First-principles data

[WC] orthorhombic ZrNbN2 [Imma]: formation energy from the elements = -1.78 eV/atom